| formula | space group | theory | remark | directionally averaged hole effective mass (harmonic mean) [m_e] |
|---|---|---|---|---|
| AgF2H | R-3m | PBE | doubtful | 5.102 |
| Cs3RbLi2In2F12 | R3m | PBEsol | doubtful | 5.238 |
| rutile magnesium fluoride | - | PBE | - | 3.073 |
| PbCd3Se2Te2 | Cm | GLLB-SC | - | 0.553 |